Simulation summary

the study of a defect (r2SCAN+rVV10, against HSE06's band edges, with one trapped carrier's self-interaction removed) run on ordered Mg₀.₇₅Cd₀.₂₅Se (P4̄3m), Li_Cd finished: ΔEf of the defect at midgap under optimal growth conditions for its formation = 0.40 eV